[rev-vdW-DF2] Au(111) (clean surface), ordered monolayer of the phosphonic acid C12H11O3P (R-PO(OH)2 → RPO3H* + ½ H2, R = biphenyl-4-yl), 3.92 molecules per nm², 2 per cell (remark: without the herringbone reconstruction): mean number of bonds to the surface = 2 per molecule, mean bond length from the molecule's O to the surface's Au = 2.28 Å